near-interface Ge dangling bond with two Si and one Ge back-bonds at SiO2 on strain-relaxed Si0.5Ge0.5(001), 1.4 Å into the Si0.5Ge0.5 from interface 1, total charge 0, reaction: Ge• + H2O → Ge-OH + H by r2SCAN (remark: one path at one site in one model; the released atom ends up bonded, not free; not checked against measurements) => energy of the reaction-path starting point relative to the neutral dangling bond and H2O at infinite separation -0.03 eV, energy of the reaction-path end point relative to the neutral dangling bond and H2O at infinite separation 0.70 eV